First-principles data

compound & symmetry & functional & bulk modulus K [GPa] \\
\hline
HfZr2PdNi3P4 & Pm, #6 & SevenNet-l3i5 (machine-learned potential) & 142 \\